Simulation summary

Crystal, System, Method, Remark, "Maximum energy along the proposed reaction path, relative to the separately adsorbed reactants [eV]"
MoO2I2* + BH2* → MoO2I* + BH2I* on Mo(110), -, optB88-vdW//rev-vdW-DF2, "the same calculation in rev-vdW-DF2 missed its lab check; no saddle, and the path may rise further; a reactant or product has no intact minimum", 1.47
the reaction Ru(EtCp)(dmpd)* + O* → Ru(cyclo[C(CHCH3)CHCHCHCH])(dmpd)* + OH* on Ru(0001) precovered with 5.0 O per nm², "1.59 nm² cell, dmpd: 2,4-dimethylpentadienyl", rev-vdW-DF2, "this method missed its lab check on clean surfaces' barriers; no saddle, and the path may rise further", 1.36
reaction of adsorbed AlF with adsorbed H to give adsorbed Al and adsorbed HF on the Al/Rh-terminated (110) surface of RhAl, -, r2SCAN+rVV10//rev-vdW-DF2, the same calculation in rev-vdW-DF2 missed its lab check; no saddle was found on the path; the top lies below the separated reactants or products, 2.74
reaction HI* + O* → OH* + I* on Ru/Si-terminated CsCl-type RuSi(110), -, RPBE//rev-vdW-DF2, no saddle was found on the path, 0.02
the reaction HCl* + O* → OH* + Cl* on Al-terminated θ-CuAl2(001), -, r2SCAN+rVV10//rev-vdW-DF2, "the same calculation in rev-vdW-DF2 missed its lab check; no saddle, as the path falls straight to the products; the top lies below the separated reactants or products", -0.11
the reaction AlH3Cl* + RuCl3* → RuHCl3* + AlH2Cl* on Al-terminated RuAl(100), -, optB88-vdW//rev-vdW-DF2, "the same calculation in rev-vdW-DF2 missed its lab check; a bond is so stretched that an adsorbate may be little more than its pieces; the barrier may be far too high, as the path may not begin at the reactant's lowest pose; no saddle was found on the path", 0.77
HI(a) + O(a) → OH(a) + I(a) on Cu(111), -, optB88-vdW//rev-vdW-DF2, "the same calculation in rev-vdW-DF2 missed its lab check; probably too high; no saddle, as the path falls straight to the products; the top lies below the separated reactants or products", -0.16
reaction HfCl* + H* → Hf* + HCl* on Si-terminated HfSi(210) (axes b < c < a), -, RPBE//rev-vdW-DF2, "freeing the products takes more than this barrier; no saddle, and the path may rise further; a reactant or product has no intact minimum", 2.45